formula  case  functional  remark  result
3C-silicon carbide  Y dopant on a Si site, charge state -1, free-carrier scattering neglected, defect concentration 1 × 10²⁰ cm⁻³  HSE06 (partly with r2SCAN force constants) + T-matrix and Boltzmann transport  the same calculation in r2SCAN missed its lab check on dopants that give free carriers; the defect's scattering is probably a little low; may not be converged in the phonon mesh; from a small supercell, whose images affect the defect strongly  lattice thermal conductivity κ_L at 300 K for a boundary mean free path of 20 nm 30.9 W m-1 K-1; lattice thermal conductivity κ_L at 300 K for a boundary mean free path of 100 nm 67.1 W m-1 K-1; lattice thermal conductivity κ_L at 300 K for a boundary mean free path of 1000 nm 104 W m-1 K-1
bare Ru(0001)  reaction HfCp(NMe2)3 → Hf(C5H5)(NMe2)2* + NMe2* (HfCp(NMe2)3 = (cyclopentadienyl)tris(dimethylamido)hafnium) at a full inhibitor layer of butanal (bound by butanal → C4H7O* + ½ H2; 3.8 per nm²), less one molecule per cell,, 1.57 nm² cell, gas at 10 Pa  transition-state theory on r2SCAN+rVV10  not checked against measurements; from a constrained structure, not a true saddle; the inhibitors move aside, over an unknown barrier; the product can fall back, so it assumes a further step that takes 1 s; the top may be a constrained point on the way into the layer; with estimated vibrations  log10 of the net rate per site in s⁻¹ at 150 °C, ignoring competing reactions -9.1; log10 of the net rate per site in s⁻¹ at 250 °C, ignoring competing reactions -9.7; log10 of the net rate per site in s⁻¹ at 350 °C, ignoring competing reactions -11.4
gas-phase ion-pair dissociation e⁻ + C2F5Br → C2F5⁺ + Br⁻ + e⁻  parent molecule: bromopentafluoroethane  CCSD(T)//ωB97X-D3(BJ)  not checked against measurements  0 K thermochemical threshold energy 8.91 eV
InGaZnO4 quenched into the amorphous state at 3 K ps⁻¹  O atom (bonded to 1 In and 2 Ga; 2.52 Å from the defect) at interstitial H (charge -1; as H on metal; nearest metals Zn at 1.8 Å, In at 2.0 Å, In at 2.4 Å, Ga at 2.7 Å and Ga at 2.7 Å)  LAK on r2SCAN geometries  such values missed their lab check; a learned potential made the glass; usually not the lowest form at this charge  nuclear quadrupole coupling constant C_Q of ¹⁷O 3.51 MHz